{"formula": "reaction RuH2(g) + e⁻ → RuH⁺(g) + H(g) + 2e⁻", "xc": "ωB97M-V//ωB97X-D3(BJ)", "remark": "not checked against measurements; a ground state's spin is unsure", "thermodynamic threshold (T = 0 K) [eV]": 10.85}
{"formula": "gas-phase ion-pair dissociation e⁻ + Si2HCl5 → SiHCl2SiCl2⁺ + Cl⁻ + e⁻", "case": "parent molecule: pentachlorodisilane", "xc": "B2GP-PLYP-D3(BJ)//ωB97X-D3(BJ)", "remark": "not checked against measurements", "thermodynamic threshold (T = 0 K) [eV]": 8.46}
{"formula": "the gas-phase dissociative ionization e⁻ + SnF4(py) → SnF4 + pyridine⁺ + 2 e⁻", "case": "py: pyridine", "xc": "r2SCAN-D4//ωB97X-D3(BJ)", "remark": "not checked against measurements", "thermodynamic threshold (T = 0 K) [eV]": 10.17}
{"formula": "gas-phase ion-pair dissociation e⁻ + TaI5 → TaI4⁺ + I⁻ + e⁻", "xc": "r2SCAN-D4//ωB97X-D3(BJ)", "remark": "not checked against measurements", "thermodynamic threshold (T = 0 K) [eV]": 5.52}
{"formula": "gas-phase ion-pair dissociation e⁻ + SnBrI → SnI⁺ + Br⁻ + e⁻", "xc": "ωB97M-V//ωB97X-D3(BJ)", "remark": "not checked against measurements", "thermodynamic threshold (T = 0 K) [eV]": 6.98}
{"formula": "dissociative attachment of a free electron to TaI2 (gas phase, products TaI⁻ and I)", "xc": "r2SCAN-D4//ωB97X-D3(BJ)", "remark": "not checked against measurements; includes a large, rough spin-orbit shift; a ground state's spin is unsure", "thermodynamic threshold (T = 0 K) [eV]": 2.45}
{"formula": "the gas-phase dissociative electron attachment e⁻ + ZrO(OH) → Zr(OH)⁻ + O", "xc": "ωB97M-V//ωB97X-D3(BJ)", "remark": "not checked against measurements", "thermodynamic threshold (T = 0 K) [eV]": 7.08}
{"formula": "Ag⁺ production in the gas phase through e⁻ + AgO → Ag⁺ + O + 2e⁻", "xc": "PBE0-D3(BJ)//ωB97X-D3(BJ)", "remark": "not checked against measurements", "thermodynamic threshold (T = 0 K) [eV]": 9.54}
{"formula": "gas-phase dissociative ionization e⁻ + AlMe2(SiCl3) → AlMe(SiCl3)⁺ + CH3 + 2 e⁻", "xc": "B2GP-PLYP-D3(BJ)//ωB97X-D3(BJ)", "remark": "not checked against measurements", "thermodynamic threshold (T = 0 K) [eV]": 9.99}
{"formula": "the gas-phase ion-pair formation e⁻ + Sb(vinyl)Cl2 → SbCl2⁻ + C2H3⁺ + e⁻", "xc": "B2GP-PLYP-D3(BJ)//ωB97X-D3(BJ)", "remark": "not checked against measurements; a ground state's spin is unsure", "thermodynamic threshold (T = 0 K) [eV]": 9.59}
{"formula": "dissociative attachment of a free electron to CFClBrI (gas phase, products CFClBr⁻ and I)", "xc": "PBE0-D3(BJ)//ωB97X-D3(BJ)", "remark": "not checked against measurements", "thermodynamic threshold (T = 0 K) [eV]": -0.24}
{"formula": "gas-phase dissociative electron attachment e⁻ + AsH2Me → AsHMe + H⁻", "xc": "ωB97M-V//ωB97X-D3(BJ)", "remark": "not checked against measurements", "thermodynamic threshold (T = 0 K) [eV]": 2.30}
{"formula": "the gas-phase dissociative electron attachment e⁻ + MeNHNH2 → CH3NHNH⁻ + H", "case": "parent molecule: methylhydrazine", "xc": "r2SCAN-D4//ωB97X-D3(BJ)", "remark": "not checked against measurements", "thermodynamic threshold (T = 0 K) [eV]": 3.46}
{"formula": "dissociative electron ionisation of an isolated YH2(NH2) molecule into YH2⁺, neutral NH2 and 2 outgoing electrons", "xc": "B2GP-PLYP-D3(BJ)//ωB97X-D3(BJ)", "remark": "not checked against measurements", "thermodynamic threshold (T = 0 K) [eV]": 10.55}
{"formula": "electron-attachment-induced dissociation of gaseous CaO into O⁻ and a neutral calcium atom", "xc": "PBE0-D3(BJ)//ωB97X-D3(BJ)", "remark": "not checked against measurements", "thermodynamic threshold (T = 0 K) [eV]": 2.71}
{"formula": "gas-phase dissociative electron attachment e⁻ + PhEt → CH2Ph⁻ + CH3", "case": "parent molecule: ethylbenzene", "xc": "B2GP-PLYP-D3(BJ)//ωB97X-D3(BJ)", "remark": "not checked against measurements", "thermodynamic threshold (T = 0 K) [eV]": 2.38}